Computed values

formula  symmetry  theory  average Cs-site bond length (6 nearest neighbors) [Å]
Cs2Rb2AuBr2Cl  P2/m  HSE06 hybrid DFT  3.567